Computed values

bare cubic TaN(100), distorted, surface Ta atom (bonded to 5 N, and to Si of the adsorbate; 0.6 Å below the adsorbate-free surface's top heavy atom) beside reacted SiH2Cl2 (split into ClH2Si (on Ta) and Cl (on Ta)), coverage 0.65 per nm²
functional: PBEsol ΔSCF on r2SCAN+rVV10 geometries
remark: its lab check passed, but had no case like this; the thin slab distorts; the surface is metastable, as it has a lower form; the slab is probably too thin, so it may be 0.4 eV off; other products may be lower
Ta 4f7/2 binding energy shift relative to the substrate peak: -0.47 eV

O-covered Ir(111) (0.25 ML, fcc sites, 2×2), Ta atom (in C10H28N5Ta; bonded to 5 N, and to O of the surface) of reacted Ta(NMe2)5 (split into C10H28N5Ta (on Ir and O) and 2 × H (on Ir)), surface concentration Γ = 0.98 nm⁻²
functional: RPBE ΔSCF on r2SCAN+rVV10 geometries
remark: not checked against measurements; other products may be lower; less sure for a transition metal in a compound
core-level Ta 4f7/2 binding-energy shift (relative to Ta bonded to 5 N in gaseous Ta(NMe2)5, after adding the adsorbate-free surface's work function): 0.53 eV

TiSi2(001) (Strukturbericht C54, clean surface), Ta atom (in C12H29N3Ta; bonded to 3 N, and to 2 Si and Ti of the surface) of reacted Ta(NtBu)(NEt2)3 (split into C12H29N3Ta (on Si and Ti) and C4H10N (on Si and Ti)), surface concentration Γ = 0.64 nm⁻²
functional: RPBE ΔSCF on r2SCAN+rVV10 geometries
remark: not checked against measurements; the thin slab distorts; the surface is metastable, as it has a lower form; other products may be lower; less sure for a transition metal in a compound
core-level Ta 4f7/2 binding-energy shift (relative to Ta bonded to 4 N in gaseous Ta(NtBu)(NEt2)3, after adding the adsorbate-free surface's work function): -1.65 eV

non-crystalline Al2O3 carrying 7.2 OH per nm² of surface, Ta atom (in C10H31N5Ta; bonded to 5 N, and to O of the surface) of reacted Ta(NMe2)5 (turned into C10H31N5Ta (with H from the slab, on O)), surface concentration Γ = 0.45 nm⁻²
functional: r2SCAN ΔSCF on r2SCAN+rVV10 geometries
remark: not checked against measurements; one small patch, and a learned potential made the glass; the surface is metastable, as it has a lower form; other products may be lower; less sure for a transition metal in a compound
core-level Ta 4f7/2 binding-energy shift (relative to Ta bonded to 5 N in gaseous Ta(NMe2)5): 0.47 eV
initial-state part of the Ta 4f7/2 shift (relative to Ta bonded to 5 N in gaseous Ta(NMe2)5): 1.11 eV
final-state (screening) part of the Ta 4f7/2 shift (relative to Ta bonded to 5 N in gaseous Ta(NMe2)5): -0.64 eV

amorphous InGaZnO4 with 6.9 OH per nm², Ta atom (in C10H31N5Ta; bonded to 5 N, and to O of the surface) of reacted Ta(NMe2)5 (turned into C10H31N5Ta (with H from the slab, on Ga and O)), coverage 0.86 per nm²
functional: PBEsol ΔSCF on r2SCAN+rVV10 geometries
remark: not checked against measurements; one small patch, and a learned potential made the glass; the surface is metastable, as it has a lower form; other products may be lower; less sure for a transition metal in a compound
core-level Ta 4f7/2 binding-energy shift (relative to Ta bonded to 5 N in gaseous Ta(NMe2)5): 0.57 eV

pristine Rh(111), Ta atom (bonded to 5 Cl, and to 3 Rh of the surface) of intact adsorbed TaCl5, surface concentration Γ = 1.01 nm⁻²
functional: RPBE ΔSCF on r2SCAN+rVV10 geometries
remark: not checked against measurements; less sure for a transition metal in a compound
Ta 4f7/2 binding energy shift relative to Ta bonded to 5 Cl in gas-phase TaCl5, with the work function of the adsorbate-free surface added: -4.22 eV

α-cristobalite SiO2(101) with 4.9 Q³ silanols/nm², Ta atom (in Cl4Ta; bonded to 4 Cl, and to 2 O of the surface) of the adsorbed product of the step O-H* + TaCl5 → O-TaCl4* + HCl, surface concentration Γ = 0.61 nm⁻²
functional: r2SCAN ΔSCF on r2SCAN+rVV10 geometries
remark: not checked against measurements; the product may have lower forms; less sure for a transition metal in a compound
Ta 4f7/2 binding energy shift relative to Ta bonded to 5 Cl in gas-phase TaCl5: -0.75 eV
Ta 4f7/2 initial-state shift vs. Ta bound to 5 Cl in TaCl5(g): -0.06 eV
screening contribution to the Ta 4f7/2 binding energy shift with respect to Ta bound to 5 Cl atoms in gaseous TaCl5: -0.69 eV

clean NiSi(010) slab (Miller indices referred to the Pnma cell with b shortest), Ta atom (in Cl3Ta; bonded to 3 Cl, and to Si and 2 Ni of the surface) of reacted TaCl5 (split into Cl3Ta (on Ni and Si) and 2 × Cl (on Si)), surface concentration Γ = 0.89 nm⁻²
functional: RPBE ΔSCF on r2SCAN+rVV10 geometries
remark: not checked against measurements; the thin slab distorts; the surface is metastable, as it has a lower form; other products may be lower; less sure for a transition metal in a compound
Ta 4f7/2 binding energy shift relative to Ta bonded to 5 Cl in gas-phase TaCl5, with the work function of the adsorbate-free surface added: -4.63 eV